## Mn at the Σ5 (310)[001] symmetric tilt grain boundary in fcc Ir, substituting for Ir, 1.07 solute atoms per nm²
PBEsol + Landauer transport results
remark: the same calculation in r2SCAN missed its lab check on pure metals' clean boundaries; what a magnetic solute adds depends strongly on the functional; may not be converged
specific resistance of one spin channel alone (spin up): 1.58 fΩ m²
specific resistance of one spin channel alone (spin down): 1.55 fΩ m²

## the (43-74) twin boundary in WC-type TaN
PBEsol + Landauer transport results
remark: the same calculation in r2SCAN missed its lab check on pure metals' clean boundaries; a lower structure may exist; sensitive to the cell, as the crystal has few channels; its magnetic state is unsure
specific resistance of one spin channel alone (spin up): 49.4 fΩ m²
specific resistance of one spin channel alone (spin down): 49.4 fΩ m²